First-principles data

The band of the bend of SiH bonded to Ru and three Si (the lower in wavenumber of 2 such; one mode per cell) at the reacting site after the step Si-H* + RuCp2 → Si-Ru(C5H5)* + CpH on H-saturated Si(100)-2×1 (two H per dimer, one on each Si) (A_cell = 1.2 nm²) was studied in r²SCAN+rVV10 (remark: the product may have lower forms), where its harmonic wavenumber equals 618 cm-1 and its harmonic wavenumber with D in place of H equals 453 cm-1.